- SnGeSb4Te8, sheet, +2% biaxial strain in its plane: HSE06 calculated E_g 0.61 eV
- zirconium ditelluride (space group P-3m1, trigonal): PBE+D3(BJ) volume per atom 28.4 Å³ per atom